DFT results

MoGaB (Cmcm) by PBEsol → mean linear thermal expansion coefficient at 300 K (full QHA, PBEsol) 8.6 ×10⁻⁶ K⁻¹, fraction of the positive thermal expansion canceled by negative-Grüneisen modes at 300 K (PBEsol) 0.0 %
PdPtBe (P4/mmm) by PBEsol → mean linear thermal expansion coefficient at 300 K (full QHA, PBEsol) 10.5 ×10⁻⁶ K⁻¹, fraction of the positive thermal expansion canceled by negative-Grüneisen modes at 300 K (PBEsol) 0.0 %
PrPd2Hg4Tl3 (I-4m2) by PBEsol → mean linear thermal expansion coefficient at 300 K (full QHA, PBEsol) 22.0 ×10⁻⁶ K⁻¹, fraction of the positive expansion contribution compensated by NTE modes (mode Grüneisen parameter γi < 0) at 300 K, calculated with PBEsol 1 %
BaSi6 (Cmcm) by PBEsol → mean linear thermal expansion coefficient at 300 K (full QHA, PBEsol) 10.4 ×10⁻⁶ K⁻¹, fraction of the positive thermal expansion canceled by negative-Grüneisen modes at 300 K (PBEsol) 0.0 %
TbTl (Pm-3m) by PBEsol → mean linear thermal expansion coefficient at 300 K (full QHA, PBEsol) 17.7 ×10⁻⁶ K⁻¹, fraction of the positive thermal expansion canceled by negative-Grüneisen modes at 300 K (PBEsol) 0.0 %, adiabatic temperature rise per unit pressure at 300 K (PBEsol) 8.9 K/GPa
Li4MgP2 (R3m) by PBEsol → mean linear thermal expansion coefficient at 300 K (full QHA, PBEsol) 27.3 ×10⁻⁶ K⁻¹, fraction of the positive thermal expansion canceled by negative-Grüneisen modes at 300 K (PBEsol) 0.0 %, B(0 K)·[αV(300 K)/3]² calculated with PBEsol 27.6 J/(m³ K²)
La3Po4 (I-43d) by PBEsol → mean linear thermal expansion coefficient at 300 K (full QHA, PBEsol) 17.9 ×10⁻⁶ K⁻¹, fraction of the positive expansion contribution compensated by NTE modes (mode Grüneisen parameter γi < 0) at 300 K, calculated with PBEsol 0.0 %
LaRu6Pd2Ga8 (I4/mmm) by PBEsol → mean linear thermal expansion coefficient at 300 K (full QHA, PBEsol) 11.3 ×10⁻⁶ K⁻¹, fraction of the positive thermal expansion canceled by negative-Grüneisen modes at 300 K (PBEsol) 0.0 %
PrOs2B2 (Fddd) by PBEsol, fully quasi-harmonic → mean linear thermal expansion coefficient at 300 K (full QHA, PBEsol) 4.5 ×10⁻⁶ K⁻¹
Tb2Pd2In (P4/mbm) by PBEsol → mean linear thermal expansion coefficient at 300 K (full QHA, PBEsol) 14.0 ×10⁻⁶ K⁻¹, fraction of the positive expansion contribution compensated by NTE modes (mode Grüneisen parameter γi < 0) at 300 K, calculated with PBEsol 0.0 %
PrRuBN (P4/nmm) by PBEsol → mean linear thermal expansion coefficient at 300 K (full QHA, PBEsol) 8.2 ×10⁻⁶ K⁻¹, absolute value of the mean linear thermal expansion coefficient at 300 K (PBEsol) 7.8 ×10⁻⁶ K⁻¹
YRu2Si2 (I4/mmm) by PBEsol → mean linear thermal expansion coefficient at 300 K (full QHA, PBEsol) 7.0 ×10⁻⁶ K⁻¹, fraction of the positive thermal expansion canceled by negative-Grüneisen modes at 300 K (PBEsol) 0.0 %, absolute value of the mean linear thermal expansion coefficient at 300 K (PBEsol) 6.8 ×10⁻⁶ K⁻¹
Sc2HfSnB (P4/mmm) by PBEsol → mean linear thermal expansion coefficient at 300 K (full QHA, PBEsol) 8.5 ×10⁻⁶ K⁻¹, fraction of the positive thermal expansion canceled by negative-Grüneisen modes at 300 K (PBEsol) 0.0 %
LuAu2Si2 (I4/mmm) by PBEsol, fully quasi-harmonic → mean linear thermal expansion coefficient at 300 K (full QHA, PBEsol) 16.7 ×10⁻⁶ K⁻¹
LaY3 (Pm-3m) by PBEsol → mean linear thermal expansion coefficient at 300 K (full QHA, PBEsol) 9.7 ×10⁻⁶ K⁻¹, fraction of the positive thermal expansion canceled by negative-Grüneisen modes at 300 K (PBEsol) 0.0 %
Ni3H4 (Pm-3m) by PBEsol → mean linear thermal expansion coefficient at 300 K (full QHA, PBEsol) 11.2 ×10⁻⁶ K⁻¹, fraction of the positive thermal expansion canceled by negative-Grüneisen modes at 300 K (PBEsol) 6 %
ordered Ba0.875Sr0.125 (Cmmm) by PBEsol → mean linear thermal expansion coefficient at 300 K (full QHA, PBEsol) 20.5 ×10⁻⁶ K⁻¹, fraction of the positive thermal expansion canceled by negative-Grüneisen modes at 300 K (PBEsol) 0.0 %
NaZr2NbN4 (Cmmm) by PBEsol → mean linear thermal expansion coefficient at 300 K (full QHA, PBEsol) 8.7 ×10⁻⁶ K⁻¹, fraction of the positive thermal expansion canceled by negative-Grüneisen modes at 300 K (PBEsol) 0.0 %
BaAu2 (P6/mmm) by PBEsol → mean linear thermal expansion coefficient at 300 K (full QHA, PBEsol) 15.7 ×10⁻⁶ K⁻¹, fraction of the positive thermal expansion canceled by negative-Grüneisen modes at 300 K (PBEsol) 10 %, mismatch between the PBEsol mean linear thermal expansion coefficient at 300 K and 21 × 10⁻⁶ K⁻¹ 6.6 ×10⁻⁶ K⁻¹
Ga3Si5P2 (I-4m2) by PBEsol → mean linear thermal expansion coefficient at 300 K (full QHA, PBEsol) 3.4 ×10⁻⁶ K⁻¹, fraction of the positive thermal expansion canceled by negative-Grüneisen modes at 300 K (PBEsol) 39 %
CrB-type titanium monoboride by PBEsol, fully quasi-harmonic → mean linear thermal expansion coefficient at 300 K (full QHA, PBEsol) 5.9 ×10⁻⁶ K⁻¹; vs measured: TiB (Pnma): linear thermal expansion coefficient 8.6 10⁻⁶/K
La4PdTl12 (Im-3m) by PBEsol → mean linear thermal expansion coefficient at 300 K (full QHA, PBEsol) 22.0 ×10⁻⁶ K⁻¹, fraction of the positive thermal expansion canceled by negative-Grüneisen modes at 300 K (PBEsol) 0.0 %, mismatch between the PBEsol mean linear thermal expansion coefficient at 300 K and 21 × 10⁻⁶ K⁻¹ 1.9 ×10⁻⁶ K⁻¹
LiSmHoAl (F-43m) by PBEsol, fully quasi-harmonic → mean linear thermal expansion coefficient at 300 K (full QHA, PBEsol) 11.7 ×10⁻⁶ K⁻¹
NaHoGa4 (P-6m2) by PBEsol → mean linear thermal expansion coefficient at 300 K (full QHA, PBEsol) 19.9 ×10⁻⁶ K⁻¹